Simulation summary

Task: estimate the LDA result for Pca2₁ ZrO2 with 3.12% Sr on cation sites, compensated by vacancies on 1.56% of O sites (-1% biaxial strain relative to the polar phase's (001) plane, lowest-energy orientation for this phase, one Zr31SrO63 SQS cell) (remark: not checked against measurements).
Answer: shortest pseudocubic lattice parameter 4.971 Å, intermediate-length cell edge in the pseudocubic setting 5.090 Å and longest cell edge in the pseudocubic setting 5.170 Å

Task: estimate the LAK with a full core hole on r2SCAN geometries result for an O atom (neighbours Zn at 2.01 Å (which has 4 O), In at 2.13 Å (5 O), In at 2.15 Å (5 O), Zn at 2.16 Å (4 O); 2.31 Å from the defect) at an O vacancy (charge +2; the missing O was bonded to 2 In, 1 Ga and 1 Zn; nearest metals In at 2.3 Å, In at 2.3 Å, Zn at 2.5 Å, Ga at 2.9 Å and In at 3.3 Å) in a-InGaZnO (In:Ga:Zn = 5:1:3) (remark: such values missed their lab check; a learned potential made the glass; the structure isn't a minimum in HSE06; includes a lasting rearrangement of the glass).
Answer: E_onset(with defect) − E_onset(without defect) for the same atom's O K-edge absorption -0.94 eV and O K-edge XANES centroid shift (same atom, with defect minus without) 0.31 eV

Task: estimate the PBE0-D3(BJ)//ωB97X-D3(BJ) result for the gas-phase dissociative electron attachment e⁻ + C2HF3 → CF2=CH⁻ + F (parent molecule: trifluoroethylene) (remark: not checked against measurements).
Answer: thermochemical reaction threshold ΔE(0 K) 3.32 eV

Task: estimate the transition-state theory on optB88-vdW//r2SCAN+rVV10 result for the reaction O-H* + AlMe3 → O-AlMe2* + CH4 (AlMe3 = trimethylaluminium) at a full inhibitor layer of (dimethylamino)trimethylsilane (bound by SiMe3(NMe2) + H* → SiC3H9* + C2H7N; 2.8 per nm²), less one molecule per cell, on amorphous SiO2 with 4.1 OH/nm² (in-plane cell area 1.45 nm², pressure of the gas 10 Pa) (remark: not checked against measurements; one patch of a glass that a learned potential made; the slab has a lower form; with estimated vibrations).
Answer: common logarithm of the net per-site reaction rate in s⁻¹ at 150 °C, competition from other reactions ignored 1.9, common logarithm of the net per-site reaction rate in s⁻¹ at 250 °C, competition from other reactions ignored 1.2 and common logarithm of the net per-site reaction rate in s⁻¹ at 350 °C, competition from other reactions ignored 0.7

Task: estimate the scalar-relativistic CCSD(T) result for the argon–technetium neutral-atom pair in isolation (lowest state found, E(AB) − E(A) − E(B)) (remark: not checked against measurements).
Answer: interatomic potential at 1.3 Å 35.52 eV, interatomic potential at 1.4 Å 24.19 eV, interatomic potential at 1.5 Å 16.57 eV, interatomic potential at 1.6 Å 11.42 eV, interatomic potential at 1.8 Å 5.706 eV and interatomic potential at 2 Å 2.965 eV

Q: What does r2SCAN ΔSCF on r2SCAN+rVV10 geometries give for a surface O atom (bonded to 3 Al; 2.8 Å below the surface's top heavy atom; O-Al 1.76 to 1.85 Å; one of 6 alike) of amorphous Al2O3 with 7.2 OH groups/nm² (remark: one small patch, and a learned potential made the glass; the surface is metastable, as it has a lower form)?
A: The O 1s XPS binding energy on the vacuum scale with single-line experimental calibration is 536.76 eV, the XPS chemical shift of O 1s from the substrate component is 0.73 eV, the initial-state component of the O 1s binding energy shift with respect to the substrate line is 0.48 eV and the final-state relaxation term in BE(O 1s) − BE(substrate O 1s) is 0.25 eV.

Q: What does GGA-PBEsol give for Ta3Ni2Si in No. 227 (relaxed using the r2SCAN functional)?
A: The ρ₀ × λ, isotropic constant electron mean free path is 26.4 ×10⁻¹⁶ Ω m².

Q: What does ωB97M-V//PBE0-D3(BJ) give for the gas-phase reaction Sb(NHMe)3 → SbH(NHMe)2 + HN=CH2 (remark: not checked against measurements)?
A: The HTS − H_reactants at 298 K, single step is 207.1 kJ/mol, the one-step free-energy barrier, ΔG‡, at T = 298 K and p = 1 bar is 209 kJ/mol, the one-step free-energy barrier, ΔG‡, at T = 500 K and p = 1 bar is 210 kJ/mol and the one-step free-energy barrier, ΔG‡, at T = 700 K and p = 1 bar is 211 kJ/mol.